Computed values

Cd6S4TeSe (Cm) | DFT-r2SCAN | static permittivity: 9.6
Al2CuCo (Fm-3m) | DFT-HSE06 | elastic constant C44: 117.8 GPa | Poisson's ratio (Hill average): 0.317 | longitudinal speed of sound in a polycrystal: 6.414 km/s | transverse speed of sound in a polycrystal: 3.320 km/s | elastic Debye temperature: 482.4 K
FrKF2 (R-3m), -1.2% biaxial strain in the (0001) plane | DFT-PBEsol (remark: without LO-TO splitting) | top optical phonon: 244 cm⁻¹
SrPt2As2 (I4/mmm) | DFT-PBEsol (remark: doubtful) | Drude plasma energy (along c): 3.606 eV
HgCdC4N4Se4 (I-4) | MACE-MPA-0 (machine-learned potential) | energy of formation: 0.19 eV per atom
CdSrBaAs2 (Cmc21), (001) in-plane biaxial strain of -3% | PET-OMat-S (machine-learned potential) | volume: 30.5 Å³ per atom
PtPd2Cd (P4/mmm) | WC (remark: doubtful) | mean Fermi velocity: 3.657 10⁵ m/s
RhRbSe2 (R-3m), same cell size and shape as CsRhSe2 | vdW-DF3-opt2 | calculated band gap: 0.65 eV
Zr2CN (I41/amd) | r2SCAN+SOC | density of states within about 0.2 eV of the Fermi level: 0.227 states/eV per atom
MgS (R3m) | DFT-r2SCAN | density: 2.063 g/cm³ | mean distance to the nearest neighbour: 2.450 Å | lattice constant a: 4.019 Å | lattice constant c: 29.20 Å | mean distance from the Mg site to its 4 nearest neighbours: 2.452 Å [measured: MgS (cubic, Fm-3m): density = 2.68 g/cm³ (298 K)]
alpha-SnSe (Pnma) | DFT (LDA) | lowest optical phonon at the zone centre (negative if imaginary): 31.62 cm⁻¹
AlIn4PSb4 (I-4m2) | TASK | hole mass (harmonic mean over directions): 0.120 m_e